Simulation summary

Task: estimate the HISS + transition-state theory with r2SCAN prefactors result for oxygen vacancy in low-density amorphous InGaZnO$_{4}$ (4.75 g/cm³) (realization no. 4 of the 168-atom cell) (remark: a learned potential made the glass; not checked against measurements; corrected for the glass's own relaxation).
Answer: lg(D / cm² s⁻¹) at 100 °C for q = +2 -22.4, lg(D / cm² s⁻¹) at 200 °C for q = +2 -18.0, lg(D / cm² s⁻¹) at 300 °C for q = +2 -15.1 and lg(D / cm² s⁻¹) at 400 °C for q = +2 -13.1